SrCa5Te6 [C2/m], T = 300 K by r²SCAN+rVV10 -> lattice thermal conductivity (κ_l) along [100] 7.1 W/m·K, κ_ph ∥ b 6.5 W/m·K, c-axis phonon thermal conductivity k_ph 7.2 W/m·K
AcTiAsO2 [Cmcm], T = 300 K by r²SCAN (remark: metallic, and in good metals electrons carry most of the heat; the lattice part leaves out scattering by electrons, so may be too high) -> lattice thermal conductivity along the a axis within a single 100 nm grain 3.1 W/m·K, b-axis κ_ph within one 100 nm crystallite 2.3 W/m·K, c-axis lattice thermal conductivity of a single 100 nm grain 2.9 W/m·K
BaSc2(SeO3)4 [P-1] by r²SCAN -> position of the strongest infrared absorption band 701 cm-1, integrated molar absorption coefficient of the strongest IR band 2269 km/mol, total IR intensity 14863 km/mol, highest LO frequency of the IR-active modes 881 cm-1
InCr(BF4)F2 [P1] by r²SCAN+U and HSE06 (remark: signs depend on the cell's orientation) -> e21 -0.08 C/m2, e22 -0.06 C/m2, e23 -0.14 C/m2, e24 -0.06 C/m2, e25 0.00 C/m2, e26 -0.11 C/m2